Relaxed structures from a DFT study of interstitial Ni at the Si core of the basal 90° Shockley partial in SiC (P63mc)

They can include metastable forms and reference structures, such as a clean host or a free molecule. Learned potentials proposed many of the starting structures, and made any amorphous part.

The defect in the perfect supercell (C448NiSi448, charge +2, net moment 0.8 μB), relaxed in r2SCAN:
897
Lattice="18.6574 -20.1532 -1.5388 18.6574 20.1532 1.5388 0 0 12.3107" pbc="T T T"
Si 17.755 -17.62 0.038
C 17.764 -15.733 0.008
Si 15.983 -15.108 0.003
Si 21.333 -15.094 0.014
C 15.99 -13.223 0.001
C 21.326 -13.216 0.003
Si 14.211 -12.592 0.001
Si 19.546 -12.586 0.003
Si 24.881 -12.591 0.002
C 14.214 -10.699 0
C 19.546 -10.697 0.001
C 24.878 -10.699 0.001
Si 10.66 -10.077 0.001
Si 15.99 -10.074 0.001
Si 21.324 -10.072 0.001
Si 26.655 -10.075 0.001
C 10.661 -8.189 0
C 15.992 -8.187 0
C 21.323 -8.186 0
C 26.653 -8.188 0
Si 7.109 -7.561 0.001
Si 12.438 -7.557 0.001
Si 17.769 -7.555 0.001
Si 23.1 -7.555 0.001
Si 28.43 -7.558 0.001
C 7.11 -5.666 0
C 12.439 -5.663 0
C 17.769 -5.662 0
C 23.099 -5.662 0
C 28.429 -5.664 0
Si 5.334 -5.047 0
Si 10.663 -5.04 0
Si 15.992 -5.038 0
Si 21.322 -5.037 0
Si 26.652 -5.039 0
Si 31.981 -5.043 0
C 5.335 -3.156 0.001
C 10.663 -3.151 0
C 15.993 -3.15 0
C 21.322 -3.15 0
C 26.651 -3.151 0
C 31.98 -3.153 0.001
Si 3.56 -2.539 0.006
Si 8.888 -2.521 0
Si 14.216 -2.519 0
Si 19.545 -2.519 0
Si 24.874 -2.519 0
Si 30.202 -2.522 0.001
C 3.57 -0.639 0.016
C 8.888 -0.626 0.001
C 14.217 -0.625 0
C 19.546 -0.625 0
C 24.874 -0.625 0
C 30.202 -0.626 0.001
C 35.513 -0.643 0.004
Si 5.35 -0.003 0.007
Si 10.667 -0.001 0.001
Si 15.994 -0.001 0.001
Si 21.322 -0.001 0.001
Si 26.65 -0.001 0.001
Si 31.974 -0.003 0.002
C 15.099 -15.738 1.54
C 20.435 -15.735 1.54
Si 18.657 -15.105 1.543
C 13.324 -13.226 1.539
C 18.658 -13.221 1.54
C 23.991 -13.224 1.54
Si 16.878 -12.59 1.54
Si 22.216 -12.586 1.542
C 11.549 -10.701 1.539
C 16.88 -10.699 1.539
C 22.213 -10.696 1.54
Si 13.325 -10.075 1.54
Si 18.657 -10.072 1.54
Si 23.991 -10.073 1.54
C 7.996 -8.19 1.539
C 13.326 -8.188 1.539
C 18.657 -8.186 1.539
C 23.988 -8.187 1.539
C 29.318 -8.19 1.539
Si 9.773 -7.558 1.54
Si 15.103 -7.556 1.539
Si 20.434 -7.554 1.539
Si 25.765 -7.556 1.539
C 9.774 -5.664 1.539
C 15.104 -5.663 1.539
C 20.434 -5.662 1.539
C 25.764 -5.663 1.539
C 31.093 -5.665 1.539
Si 7.998 -5.042 1.539
Si 13.327 -5.039 1.539
Si 18.657 -5.037 1.538
Si 23.987 -5.038 1.539
Si 29.316 -5.04 1.539
C 7.999 -3.152 1.539
C 13.328 -3.151 1.539
C 18.657 -3.15 1.539
C 23.987 -3.15 1.539
C 29.316 -3.152 1.54
Si 6.225 -2.524 1.541
Si 11.552 -2.52 1.539
Si 16.881 -2.519 1.539
Si 22.21 -2.519 1.539
Si 27.538 -2.52 1.539
Si 32.866 -2.524 1.54
C 6.227 -0.627 1.543
C 11.553 -0.626 1.539
C 16.881 -0.625 1.539
C 22.21 -0.625 1.539
C 27.538 -0.626 1.54
C 32.864 -0.627 1.542
Si 2.67 -0.009 1.544
Si 8.006 -0.002 1.542
Si 13.331 -0.001 1.539
Si 18.658 -0.001 1.54
Si 23.986 -0.001 1.54
Si 29.312 -0.002 1.54
Si 34.634 -0.004 1.547
C 8.006 1.887 1.543
C 13.33 1.887 1.539
C 18.658 1.887 1.539
C 23.986 1.887 1.539
C 29.312 1.887 1.54
C 34.642 1.888 1.542
Si 4.464 2.524 1.549
Si 9.783 2.519 1.541
Si 15.107 2.519 1.539
Si 20.434 2.518 1.54
Si 25.762 2.519 1.539
Si 31.084 2.52 1.542
C 4.446 4.418 1.541
C 9.777 4.413 1.54
C 15.105 4.412 1.539
C 20.434 4.412 1.539
C 25.763 4.413 1.539
C 31.091 4.414 1.54
Si 8.003 5.04 1.541
Si 13.329 5.037 1.539
Si 18.657 5.036 1.538
Si 23.986 5.037 1.539
Si 29.313 5.039 1.539
C 7.999 6.927 1.54
C 13.328 6.925 1.539
C 18.658 6.924 1.539
C 23.987 6.925 1.539
C 29.316 6.926 1.54
Si 11.552 7.557 1.539
Si 16.881 7.555 1.539
Si 22.21 7.555 1.539
Si 27.539 7.557 1.539
C 16.88 9.449 1.539
C 22.211 9.45 1.539
C 11.55 9.451 1.539
C 27.541 9.451 1.539
Si 13.327 10.074 1.54
Si 18.657 10.072 1.54
Si 23.988 10.073 1.54
C 13.325 11.962 1.539
C 18.657 11.96 1.539
C 23.989 11.962 1.539
Si 15.102 12.59 1.54
Si 20.434 12.589 1.54
C 15.101 14.485 1.54
C 20.434 14.485 1.539
Si 18.655 15.101 1.54
C 18.654 16.992 1.542
Si 16.869 17.613 1.539
C 18.659 -18.265 1.551
Si 20.435 -17.629 1.554
C 0.895 -0.64 1.557
C 2.679 1.885 1.56
Si 18.618 20.089 1.6
Si 17.762 -17.63 3.078
C 17.766 -15.736 3.077
Si 15.987 -15.11 3.077
Si 21.328 -15.108 3.077
C 15.99 -13.225 3.078
C 21.325 -13.222 3.078
Si 14.212 -12.593 3.078
Si 19.547 -12.587 3.078
Si 24.881 -12.592 3.078
C 14.214 -10.7 3.078
C 19.547 -10.697 3.078
C 24.878 -10.699 3.078
Si 10.66 -10.077 3.079
Si 15.991 -10.074 3.078
Si 21.324 -10.071 3.078
Si 26.656 -10.075 3.079
C 10.661 -8.189 3.078
C 15.992 -8.187 3.078
C 21.323 -8.186 3.078
C 26.653 -8.188 3.078
Si 7.108 -7.56 3.078
Si 12.438 -7.557 3.078
Si 17.768 -7.555 3.078
Si 23.1 -7.555 3.078
Si 28.43 -7.558 3.078
C 7.109 -5.665 3.078
C 12.439 -5.663 3.078
C 17.769 -5.662 3.078
C 23.099 -5.662 3.078
C 28.429 -5.664 3.078
Si 5.333 -5.044 3.078
Si 10.663 -5.04 3.078
Si 15.992 -5.038 3.077
Si 21.322 -5.037 3.077
Si 26.651 -5.039 3.077
Si 31.981 -5.043 3.078
C 5.333 -3.153 3.078
C 10.664 -3.152 3.078
C 15.993 -3.151 3.078
C 21.322 -3.15 3.078
C 26.651 -3.151 3.078
C 31.98 -3.153 3.079
Si 3.558 -2.526 3.079
Si 8.889 -2.521 3.078
Si 14.216 -2.519 3.078
Si 19.545 -2.519 3.078
Si 24.874 -2.519 3.078
Si 30.202 -2.521 3.078
C 3.558 -0.627 3.079
C 8.89 -0.626 3.079
C 14.217 -0.625 3.078
C 19.545 -0.625 3.078
C 24.874 -0.625 3.078
C 30.202 -0.626 3.079
C 35.536 -0.627 3.078
Si 5.338 -0.003 3.08
Si 10.668 -0.002 3.079
Si 15.994 -0.001 3.078
Si 21.322 -0.001 3.079
Si 26.649 -0.001 3.078
Si 31.975 -0.003 3.08
C 5.34 1.887 3.083
C 10.667 1.887 3.079
C 15.994 1.887 3.078
C 21.322 1.887 3.078
C 26.649 1.887 3.078
C 31.977 1.887 3.079
Si 7.119 2.52 3.081
Si 12.444 2.519 3.079
Si 17.771 2.518 3.078
Si 23.098 2.519 3.078
Si 28.424 2.519 3.079
Si 33.749 2.522 3.083
C 7.112 4.414 3.079
C 12.441 4.413 3.078
C 17.77 4.412 3.078
C 23.099 4.412 3.078
C 28.427 4.413 3.078
Si 5.339 5.043 3.081
Si 10.666 5.038 3.078
Si 15.993 5.036 3.077
Si 21.322 5.036 3.077
Si 26.649 5.038 3.078
Si 31.977 5.041 3.078
C 10.664 6.926 3.078
C 15.993 6.924 3.078
C 21.323 6.925 3.078
C 26.652 6.926 3.078
Si 8.888 7.559 3.078
Si 14.216 7.556 3.078
Si 19.546 7.555 3.077
Si 24.875 7.556 3.078
Si 30.203 7.559 3.078
C 14.215 9.45 3.078
C 19.546 9.449 3.078
C 8.885 9.452 3.078
C 24.876 9.45 3.078
Si 10.663 10.076 3.078
Si 15.992 10.072 3.079
Si 21.323 10.072 3.079
Si 26.653 10.075 3.079
C 15.991 11.961 3.078
C 21.323 11.961 3.078
Si 12.437 12.593 3.078
Si 17.768 12.589 3.079
Si 23.101 12.591 3.078
C 17.766 14.484 3.079
C 23.101 14.486 3.078
Si 15.988 15.105 3.079
Si 21.324 15.103 3.079
C 15.987 16.995 3.08
C 21.325 16.994 3.08
Si 19.548 17.614 3.084
C 18.658 -18.265 4.606
Si 20.434 -17.627 4.603
C 15.098 -15.738 4.615
C 20.434 -15.735 4.615
Si 18.656 -15.104 4.611
C 13.324 -13.226 4.617
C 18.658 -13.221 4.615
C 23.991 -13.224 4.616
Si 16.878 -12.59 4.615
Si 22.216 -12.586 4.613
C 11.549 -10.701 4.617
C 16.88 -10.699 4.617
C 22.213 -10.696 4.616
Si 13.325 -10.075 4.617
Si 18.657 -10.072 4.617
Si 23.991 -10.073 4.617
C 7.996 -8.19 4.617
C 13.326 -8.188 4.617
C 18.657 -8.187 4.617
C 23.988 -8.187 4.617
C 29.318 -8.19 4.617
Si 9.773 -7.558 4.617
Si 15.103 -7.556 4.617
Si 20.434 -7.554 4.617
Si 25.765 -7.556 4.617
C 9.774 -5.664 4.617
C 15.104 -5.663 4.617
C 20.434 -5.662 4.617
C 25.764 -5.663 4.617
C 31.093 -5.665 4.616
Si 7.998 -5.041 4.616
Si 13.327 -5.039 4.616
Si 18.657 -5.037 4.616
Si 23.987 -5.038 4.616
Si 29.316 -5.041 4.616
C 7.999 -3.152 4.617
C 13.328 -3.151 4.617
C 18.657 -3.15 4.617
C 23.987 -3.15 4.617
C 29.315 -3.152 4.617
Si 6.224 -2.523 4.616
Si 11.552 -2.52 4.617
Si 16.881 -2.519 4.616
Si 22.21 -2.519 4.616
Si 27.538 -2.52 4.616
Si 32.868 -2.523 4.616
C 0.89 -0.629 4.616
C 6.224 -0.627 4.617
C 11.554 -0.626 4.617
C 16.881 -0.625 4.617
C 22.21 -0.625 4.617
C 27.537 -0.626 4.617
C 32.868 -0.626 4.617
Si 2.668 -0.004 4.617
Si 8.003 -0.002 4.617
Si 13.331 -0.001 4.617
Si 18.658 -0.001 4.617
Si 23.986 -0.001 4.617
Si 29.312 -0.002 4.617
Si 34.642 -0.003 4.617
C 2.671 1.887 4.617
C 8.004 1.887 4.617
C 13.33 1.887 4.617
C 18.658 1.887 4.617
C 23.985 1.887 4.617
C 29.313 1.887 4.617
C 34.645 1.888 4.616
Si 4.45 2.521 4.618
Si 9.781 2.519 4.617
Si 15.107 2.519 4.617
Si 20.434 2.518 4.617
Si 25.761 2.519 4.617
Si 31.086 2.52 4.617
C 4.445 4.415 4.617
C 9.777 4.413 4.617
C 15.105 4.412 4.617
C 20.434 4.412 4.617
C 25.763 4.413 4.617
C 31.091 4.414 4.617
Si 8.003 5.04 4.617
Si 13.33 5.037 4.616
Si 18.657 5.036 4.616
Si 23.985 5.037 4.616
Si 29.313 5.039 4.616
C 7.999 6.927 4.617
C 13.328 6.925 4.617
C 18.658 6.924 4.617
C 23.987 6.925 4.617
C 29.316 6.926 4.617
Si 11.552 7.557 4.617
Si 16.881 7.555 4.616
Si 22.21 7.555 4.616
Si 27.539 7.557 4.617
C 16.881 9.449 4.617
C 22.211 9.45 4.617
C 11.55 9.451 4.617
C 27.541 9.451 4.617
Si 13.327 10.074 4.617
Si 18.658 10.072 4.617
Si 23.988 10.073 4.617
C 13.326 11.962 4.617
C 18.657 11.96 4.617
C 23.988 11.962 4.617
Si 15.102 12.591 4.617
Si 20.434 12.589 4.617
C 15.101 14.486 4.617
C 20.433 14.485 4.617
Si 18.655 15.104 4.617
C 18.655 16.995 4.619
Si 16.877 17.627 4.617
Si 18.654 20.15 4.627
Si 17.746 -17.619 6.116
C 17.762 -15.732 6.146
Si 21.334 -15.092 6.139
Si 33.746 2.522 6.149
Si 15.982 -15.107 6.151
C 15.989 -13.223 6.155
C 21.326 -13.216 6.153
Si 14.21 -12.591 6.155
Si 19.546 -12.587 6.153
Si 24.881 -12.591 6.154
C 14.214 -10.699 6.156
C 19.546 -10.697 6.156
C 24.878 -10.699 6.155
Si 10.66 -10.077 6.156
Si 15.99 -10.074 6.155
Si 21.324 -10.072 6.155
Si 26.655 -10.075 6.156
C 10.661 -8.189 6.155
C 15.992 -8.187 6.155
C 21.323 -8.186 6.155
C 26.653 -8.188 6.156
Si 7.108 -7.56 6.156
Si 12.438 -7.557 6.156
Si 17.769 -7.555 6.156
Si 23.1 -7.555 6.156
Si 28.43 -7.558 6.156
C 7.109 -5.665 6.155
C 12.439 -5.663 6.155
C 17.769 -5.662 6.155
C 23.099 -5.662 6.155
C 28.429 -5.664 6.155
Si 5.333 -5.044 6.155
Si 10.663 -5.04 6.155
Si 15.992 -5.038 6.155
Si 21.322 -5.037 6.155
Si 26.651 -5.039 6.155
Si 31.98 -5.043 6.154
C 5.333 -3.153 6.155
C 10.664 -3.152 6.155
C 15.993 -3.151 6.156
C 21.322 -3.15 6.156
C 26.651 -3.151 6.156
C 31.98 -3.153 6.154
Si 3.558 -2.526 6.153
Si 8.889 -2.521 6.155
Si 14.216 -2.519 6.155
Si 19.545 -2.519 6.155
Si 24.874 -2.519 6.155
Si 30.202 -2.521 6.155
C 3.558 -0.627 6.155
C 8.889 -0.626 6.155
C 14.217 -0.625 6.156
C 19.546 -0.625 6.156
C 24.874 -0.625 6.156
C 30.201 -0.626 6.155
C 35.535 -0.628 6.155
Si 5.338 -0.004 6.155
Si 10.668 -0.002 6.156
Si 15.994 -0.001 6.156
Si 21.322 -0.001 6.156
Si 26.649 -0.001 6.156
Si 31.974 -0.003 6.153
C 5.341 1.886 6.152
C 10.667 1.887 6.155
C 15.994 1.887 6.155
C 21.322 1.887 6.156
C 26.649 1.887 6.155
C 31.975 1.887 6.154
Si 7.12 2.52 6.154
Si 12.444 2.519 6.156
Si 17.771 2.518 6.156
Si 23.098 2.519 6.156
Si 28.424 2.519 6.155
C 7.112 4.414 6.155
C 12.441 4.413 6.155
C 17.77 4.412 6.155
C 23.099 4.412 6.156
C 28.427 4.413 6.155
Si 5.339 5.043 6.153
Si 10.666 5.038 6.155
Si 15.993 5.036 6.155
Si 21.322 5.036 6.155
Si 26.649 5.038 6.155
Si 31.976 5.041 6.154
C 10.663 6.926 6.156
C 15.993 6.924 6.155
C 21.323 6.924 6.156
C 26.652 6.925 6.156
Si 8.888 7.559 6.155
Si 14.216 7.556 6.155
Si 19.546 7.555 6.155
Si 24.875 7.556 6.155
Si 30.203 7.559 6.155
C 14.215 9.45 6.156
C 19.546 9.449 6.155
C 8.885 9.452 6.156
C 24.876 9.45 6.156
Si 10.663 10.076 6.156
Si 15.992 10.072 6.156
Si 21.323 10.072 6.156
Si 26.653 10.075 6.156
C 15.991 11.96 6.155
C 21.323 11.961 6.155
Si 12.437 12.593 6.156
Si 17.767 12.589 6.156
Si 23.1 12.592 6.156
C 17.766 14.484 6.155
C 23.1 14.488 6.155
Si 15.989 15.108 6.155
Si 21.323 15.107 6.155
C 15.989 16.999 6.155
C 21.323 17 6.155
Si 19.546 17.626 6.155
C 18.575 -18.292 7.617
Si 20.534 -17.557 7.634
C 15.099 -15.736 7.693
C 20.44 -15.71 7.687
Si 18.648 -15.103 7.682
C 13.324 -13.225 7.694
C 18.656 -13.223 7.692
C 23.991 -13.223 7.694
Si 16.876 -12.588 7.692
Si 22.216 -12.587 7.693
C 11.549 -10.701 7.695
C 16.88 -10.698 7.694
C 22.212 -10.697 7.694
Si 13.324 -10.074 7.694
Si 18.657 -10.072 7.695
Si 23.991 -10.073 7.695
C 7.996 -8.19 7.694
C 13.326 -8.188 7.694
C 18.657 -8.187 7.694
C 23.988 -8.187 7.694
C 29.318 -8.19 7.694
Si 9.773 -7.558 7.695
Si 15.103 -7.556 7.695
Si 20.434 -7.555 7.695
Si 25.765 -7.556 7.695
C 9.774 -5.664 7.694
C 15.104 -5.662 7.694
C 20.434 -5.662 7.694
C 25.764 -5.663 7.694
C 31.094 -5.665 7.694
Si 7.998 -5.042 7.694
Si 13.327 -5.039 7.694
Si 18.657 -5.038 7.694
Si 23.987 -5.038 7.694
Si 29.316 -5.041 7.694
C 7.999 -3.152 7.694
C 13.328 -3.151 7.694
C 18.658 -3.15 7.694
C 23.987 -3.15 7.695
C 29.316 -3.152 7.694
Si 6.225 -2.524 7.693
Si 11.552 -2.52 7.694
Si 16.881 -2.519 7.694
Si 22.21 -2.519 7.694
Si 27.538 -2.52 7.694
Si 32.865 -2.525 7.692
C 0.896 -0.645 7.672
C 6.227 -0.627 7.692
C 11.553 -0.626 7.694
C 16.881 -0.625 7.694
C 22.21 -0.625 7.695
C 27.538 -0.626 7.695
C 32.862 -0.628 7.691
Si 2.669 -0.011 7.69
Si 8.006 -0.002 7.693
Si 13.331 -0.001 7.695
Si 18.658 -0.001 7.695
Si 23.986 -0.001 7.695
Si 29.312 -0.002 7.694
Si 34.632 -0.006 7.685
C 2.68 1.885 7.67
C 8.004 1.887 7.693
C 13.33 1.887 7.694
C 18.658 1.887 7.694
C 23.986 1.887 7.695
C 29.312 1.887 7.694
C 34.635 1.887 7.689
Si 4.467 2.525 7.686
Si 9.782 2.52 7.694
Si 15.107 2.519 7.695
Si 20.434 2.518 7.695
Si 25.762 2.519 7.695
Si 31.084 2.52 7.692
C 4.446 4.418 7.694
C 9.777 4.413 7.694
C 15.105 4.412 7.694
C 20.434 4.412 7.694
C 25.763 4.413 7.694
C 31.091 4.414 7.693
Si 8.003 5.04 7.693
Si 13.329 5.037 7.694
Si 18.657 5.036 7.694
Si 23.986 5.037 7.694
Si 29.313 5.039 7.694
C 7.999 6.927 7.694
C 13.328 6.925 7.694
C 18.658 6.924 7.694
C 23.987 6.925 7.695
C 29.316 6.926 7.694
Si 11.552 7.557 7.694
Si 16.881 7.555 7.694
Si 22.21 7.555 7.694
Si 27.539 7.557 7.694
C 16.881 9.449 7.694
C 22.211 9.45 7.694
C 11.55 9.451 7.695
C 27.541 9.451 7.694
Si 13.327 10.074 7.695
Si 18.658 10.071 7.695
Si 23.988 10.073 7.695
C 13.325 11.962 7.694
C 18.657 11.96 7.694
C 23.989 11.962 7.694
Si 15.102 12.59 7.694
Si 20.434 12.589 7.694
C 15.1 14.485 7.692
C 20.433 14.485 7.693
Si 18.655 15.103 7.692
C 18.655 16.994 7.691
Si 16.877 17.626 7.693
Si 18.653 20.148 7.683
Ni 19.546 -18.762 9.19
C 17.76 -15.71 9.234
Si 15.971 -15.095 9.232
Si 21.338 -15.099 9.235
C 15.987 -13.217 9.233
C 21.325 -13.22 9.234
Si 14.208 -12.589 9.233
Si 19.545 -12.589 9.233
Si 24.881 -12.591 9.233
C 14.213 -10.698 9.233
C 19.546 -10.699 9.233
C 24.878 -10.699 9.233
Si 10.66 -10.077 9.234
Si 15.99 -10.073 9.234
Si 21.324 -10.072 9.234
Si 26.655 -10.076 9.234
C 10.661 -8.189 9.233
C 15.992 -8.187 9.233
C 21.323 -8.187 9.233
C 26.653 -8.188 9.233
Si 7.109 -7.561 9.233
Si 12.438 -7.557 9.234
Si 17.769 -7.555 9.234
Si 23.1 -7.555 9.234
Si 28.43 -7.558 9.234
C 7.11 -5.666 9.233
C 12.439 -5.663 9.233
C 17.769 -5.662 9.233
C 23.099 -5.662 9.233
C 28.429 -5.664 9.233
Si 5.334 -5.047 9.232
Si 10.663 -5.04 9.233
Si 15.992 -5.038 9.233
Si 21.322 -5.038 9.233
Si 26.652 -5.039 9.233
Si 31.981 -5.043 9.232
C 5.335 -3.156 9.232
C 10.663 -3.151 9.233
C 15.993 -3.15 9.233
C 21.322 -3.15 9.233
C 26.651 -3.151 9.233
C 31.98 -3.153 9.233
Si 3.561 -2.539 9.227
Si 8.888 -2.521 9.233
Si 14.216 -2.519 9.233
Si 19.545 -2.519 9.233
Si 24.874 -2.519 9.233
Si 30.202 -2.522 9.233
C 3.57 -0.64 9.218
C 8.888 -0.626 9.233
C 14.217 -0.625 9.233
C 19.546 -0.625 9.233
C 24.874 -0.625 9.233
C 30.202 -0.626 9.233
C 35.507 -0.65 9.227
Si 5.349 -0.003 9.229
Si 10.667 -0.001 9.233
Si 15.994 -0.001 9.234
Si 21.322 -0.001 9.234
Si 26.65 -0.001 9.234
Si 31.974 -0.003 9.232
C 5.344 1.889 9.23
C 10.666 1.887 9.233
C 15.993 1.887 9.233
C 21.322 1.887 9.233
C 26.65 1.887 9.233
C 31.972 1.886 9.23
Si 7.126 2.522 9.231
Si 12.444 2.519 9.233
Si 17.77 2.518 9.234
Si 23.098 2.519 9.234
Si 28.425 2.519 9.233
Si 33.738 2.523 9.223
C 7.114 4.415 9.233
C 12.441 4.413 9.233
C 17.77 4.412 9.233
C 23.099 4.412 9.233
C 28.427 4.413 9.233
Si 5.342 5.047 9.23
Si 10.666 5.038 9.233
Si 15.993 5.036 9.233
Si 21.322 5.036 9.233
Si 26.649 5.037 9.233
Si 31.975 5.041 9.232
C 10.663 6.926 9.233
C 15.993 6.924 9.233
C 21.323 6.925 9.233
C 26.652 6.925 9.233
Si 8.888 7.559 9.233
Si 14.216 7.556 9.233
Si 19.546 7.555 9.233
Si 24.875 7.556 9.233
Si 30.203 7.559 9.233
C 14.215 9.45 9.233
C 19.546 9.449 9.233
C 8.885 9.452 9.233
C 24.876 9.45 9.233
Si 10.663 10.075 9.234
Si 15.992 10.072 9.233
Si 21.323 10.072 9.233
Si 26.653 10.075 9.234
C 15.991 11.96 9.232
C 21.323 11.961 9.233
Si 12.437 12.593 9.233
Si 17.768 12.588 9.233
Si 23.101 12.59 9.233
C 17.766 14.483 9.231
C 23.101 14.486 9.233
Si 15.988 15.104 9.23
Si 21.325 15.102 9.231
C 15.986 16.993 9.229
C 21.325 16.992 9.23
Si 19.549 17.61 9.224
Si 17.665 -17.562 9.254
Si 18.612 20.073 10.704
C 18.606 -18.269 10.84
Si 20.493 -17.565 10.843
C 15.099 -15.737 10.773
C 20.439 -15.713 10.78
Si 18.65 -15.1 10.783
C 13.324 -13.225 10.772
C 18.657 -13.221 10.774
C 23.991 -13.222 10.774
Si 16.876 -12.588 10.774
Si 22.216 -12.587 10.774
C 11.549 -10.701 10.772
C 16.88 -10.698 10.772
C 22.212 -10.697 10.772
Si 13.324 -10.074 10.773
Si 18.657 -10.072 10.773
Si 23.991 -10.073 10.773
C 7.997 -8.19 10.772
C 13.326 -8.188 10.772
C 18.657 -8.187 10.772
C 23.988 -8.187 10.772
C 29.318 -8.19 10.772
Si 9.774 -7.558 10.772
Si 15.103 -7.556 10.773
Si 20.434 -7.555 10.773
Si 25.765 -7.556 10.773
C 9.774 -5.664 10.772
C 15.104 -5.662 10.772
C 20.434 -5.662 10.772
C 25.764 -5.663 10.772
C 31.094 -5.665 10.772
Si 7.998 -5.042 10.772
Si 13.327 -5.039 10.772
Si 18.657 -5.038 10.771
Si 23.987 -5.038 10.772
Si 29.316 -5.041 10.772
C 7.999 -3.152 10.772
C 13.328 -3.151 10.772
C 18.658 -3.15 10.772
C 23.987 -3.15 10.772
C 29.316 -3.152 10.772
Si 6.224 -2.525 10.772
Si 11.552 -2.52 10.772
Si 16.881 -2.519 10.772
Si 22.21 -2.519 10.772
Si 27.538 -2.52 10.772
Si 32.865 -2.526 10.772
C 0.879 -0.681 10.772
C 6.224 -0.626 10.773
C 11.553 -0.625 10.772
C 16.881 -0.625 10.772
C 22.21 -0.625 10.772
C 27.538 -0.626 10.772
C 32.865 -0.628 10.772
Si 2.741 -0.059 10.772
Si 8.005 -0.002 10.773
Si 13.33 -0.001 10.772
Si 18.658 -0.001 10.773
Si 23.986 -0.001 10.773
Si 29.313 -0.002 10.773
Si 34.636 -0.011 10.772
C 2.764 1.9 10.778
C 8.003 1.888 10.773
C 13.329 1.887 10.772
C 18.658 1.887 10.772
C 23.986 1.887 10.772
C 29.313 1.887 10.772
C 34.609 1.883 10.772
Si 4.499 2.535 10.781
Si 9.782 2.52 10.773
Si 15.107 2.519 10.772
Si 20.434 2.519 10.773
Si 25.762 2.519 10.773
Si 31.086 2.52 10.772
C 4.455 4.421 10.773
C 9.777 4.413 10.772
C 15.105 4.412 10.772
C 20.434 4.412 10.772
C 25.763 4.413 10.772
C 31.092 4.414 10.772
Si 8.003 5.041 10.772
Si 13.329 5.037 10.772
Si 18.657 5.036 10.771
Si 23.986 5.037 10.772
Si 29.313 5.039 10.772
C 7.998 6.927 10.772
C 13.328 6.925 10.772
C 18.658 6.924 10.772
C 23.987 6.925 10.772
C 29.317 6.926 10.772
Si 11.552 7.557 10.772
Si 16.881 7.555 10.772
Si 22.21 7.555 10.772
Si 27.539 7.557 10.772
C 16.88 9.449 10.772
C 22.211 9.45 10.772
C 11.55 9.451 10.772
C 27.541 9.451 10.772
Si 13.327 10.074 10.773
Si 18.658 10.071 10.772
Si 23.988 10.073 10.773
C 13.325 11.962 10.772
C 18.657 11.96 10.772
C 23.989 11.962 10.772
Si 15.102 12.59 10.772
Si 20.434 12.589 10.772
C 15.101 14.485 10.771
C 20.434 14.485 10.771
Si 18.655 15.1 10.769
C 18.653 16.991 10.767
Si 16.866 17.608 10.77
C 5.35 1.888 12.321
C 10.666 1.887 12.311
C 15.994 1.887 12.311
C 21.322 1.887 12.311
C 26.65 1.887 12.311
C 31.972 1.886 12.314
Si 7.128 2.521 12.317
Si 12.444 2.519 12.311
Si 17.77 2.518 12.311
Si 23.098 2.519 12.311
Si 28.424 2.519 12.312
Si 33.738 2.523 12.322
C 7.114 4.415 12.312
C 12.441 4.413 12.311
C 17.77 4.412 12.311
C 23.099 4.413 12.311
C 28.427 4.413 12.311
Si 5.342 5.047 12.316
Si 10.666 5.038 12.311
Si 15.993 5.036 12.31
Si 21.322 5.036 12.31
Si 26.649 5.037 12.311
Si 31.975 5.041 12.312
C 10.663 6.926 12.311
C 15.993 6.924 12.311
C 21.323 6.925 12.311
C 26.652 6.925 12.311
Si 8.888 7.559 12.311
Si 14.216 7.556 12.31
Si 19.545 7.555 12.31
Si 24.875 7.556 12.311
Si 30.203 7.559 12.311
C 14.215 9.45 12.311
C 19.546 9.449 12.311
C 8.885 9.452 12.311
C 24.876 9.45 12.311
Si 10.663 10.076 12.311
Si 15.992 10.072 12.311
Si 21.323 10.072 12.311
Si 26.653 10.075 12.312
C 15.991 11.961 12.311
C 21.323 11.961 12.311
Si 12.437 12.593 12.311
Si 17.768 12.588 12.311
Si 23.101 12.59 12.311
C 17.767 14.484 12.31
C 23.102 14.485 12.311
Si 15.987 15.101 12.311
Si 21.325 15.101 12.31
C 15.985 16.99 12.311
C 21.327 16.994 12.31
Si 19.545 17.598 12.31
